rhombohedral lanthanum manganite; r2SCAN meta-GGA; largest atomic magnetic moment: 3.39 μB; Fermi-level spin polarization magnitude: 100 %; vs observed: LaMnO3 (orthorhombic, Pnma): ordered moment = 3.7 μB (for Mn, 4.2 K)
ordered Hg<sub>0.5</sub>Cd<sub>0.5</sub>P<sub>4</sub> [P-1]; r2SCAN meta-GGA; volume per atom: 21 Å^3/atom
Na<sub>2</sub>Li<sub>3</sub>AuSb<sub>2</sub> [P6<sub>3</sub>/mmc]; HSE06 hybrid DFT; computed E<sub>g</sub> (direct): 1.07 eV
Cs<sub>2</sub>TlBiAs<sub>2</sub> [Cmcm]; r2SCAN+rVV10; ΔH<sub>f</sub>: -0.4 eV/atom
TiVCo<sub>2</sub> [P3m1]; DFT (PBEsol); volume per atom: 12 Å^3/atom
LiSrScF6 [P321]; r2SCAN meta-GGA; net magnetic moment μ: 0.0 μB per atom
Tl2AgCuTe2 [P4/nmm]; r2SCAN meta-GGA; density: 8.19 g/cm^3; E<sub>compound</sub> − E<sub>competing</sub> phases: 39 meV atom⁻¹; atomisation energy per atom: 2.79 eV/atom
SbSF [Cmc2<sub>1</sub>]; HSE06 hybrid DFT; computed band gap E<sub>g</sub>: 2.1 eV
VBr<sub>3</sub> (vanadium(III) bromide) [R-3c]; r2SCAN+U; largest atomic magnetic moment: 1.93 μB; spontaneous magnetization: 0.22 T; energy gain of the FM state over the most stable alternative spin configuration: 12.8 meV per magnetic atom
BaYCuTe<sub>3</sub> [Cmcm]; r2SCAN+rVV10; density: 6.03 g/cm^3; E<sub>compound</sub> − E<sub>competing</sub> phases: -34 meV atom⁻¹; atomisation energy per atom: 4.52 eV/atom
LaFeSn2 [P4/nmm]; r2SCAN meta-GGA; volume per atom: 26 Å^3/atom
MoP4 [C2/m]; r2SCAN meta-GGA; net magnetic moment μ: 0.0 μB per atom
LiMn<sub>8</sub>Ge<sub>3</sub> [Immm]; r2SCAN meta-GGA; largest atomic magnetic moment: 3.58 μB; spontaneous magnetization: 0.69 T; Fermi-level spin polarization magnitude: 46 %; energy gain of the FM state over the most stable alternative spin configuration: -117 meV per magnetic atom
CsBi [P2<sub>1</sub>2<sub>1</sub>2<sub>1</sub>]; HSE06+D3; computed E<sub>g</sub> (direct): 0.86 eV; density: 6.25 g/cm^3; E<sub>compound</sub> − E<sub>competing</sub> phases: 16 meV atom⁻¹
SbAsS<sub>3</sub> [P2<sub>1</sub>/c]; HSE06 hybrid DFT; computed E<sub>g</sub> (direct): 2.69 eV
TlTaWO<sub>6</sub> [Ima2]; PET-MAD corrected by r2SCAN, by classical dynamics at 300 K; coefficient of linear thermal expansion (CLTE) at 300 K from MD simulations using a DFT-corrected machine-learning potential: 2.4 ppm/K
Li<sub>2</sub>PbO<sub>3</sub> (lithium metaplumbate) [C2/c]; r2SCAN meta-GGA; computed E<sub>g</sub> (direct): 2.17 eV
TlSnS<sub>2</sub> [Fd-3m]; r2SCAN meta-GGA; volume per atom: 25 Å^3/atom
Y<sub>3</sub>Ni<sub>13</sub>B<sub>2</sub> [P6/mmm]; DFT (PBE); net magnetic moment μ: 0.1 μB per atom; vs observed: Y3Ni13B2 (phase not stated): saturation moment per atom = 0.0139 μB (5 K, in 5 T, weak ferromagnetism)
PTeO4F [P4/n]; r2SCAN+rVV10; volume per atom: 14 Å^3/atom
CrVW<sub>2</sub>O<sub>8</sub> [Cmmm]; r2SCAN+U fit to orders, mean field; Curie temperature T<sub>C</sub> in the mean-field approximation (energy-mapping method): 179 K
cinnabar HgTe [P3121]; r2SCAN+D4; net magnetic moment μ: 0.0 μB per atom
NaFeN<sub>2</sub> [I-42d]; r2SCAN meta-GGA; volume per atom: 12 Å^3/atom
LiOsWO<sub>6</sub> [P312]; r2SCAN meta-GGA; ΔH<sub>f</sub>: -1.8 eV/atom